Simulation summary

r²SCAN+rVV10 with HSE06 band edges run on ordered Ga0.2Al0.8Sb (Imm2), vacant antimony site, Wyckoff position 2b at (0, 0.5, 0.75), most favourable chemical potential limit for the defect (remark: further charges may be stable) finished: formation energy in the -3 charge state with the Fermi level at the valence band maximum = 5.54 eV
r²SCAN with HSE06 band edges run on Li4TaNb3O12 (R3), Tm on Li's site, site 3a at 0 0 0.5, in the growth that favours it most (remark: further charges may be stable) finished: formation energy in the +2 charge state with the Fermi level at the valence band maximum = -6.50 eV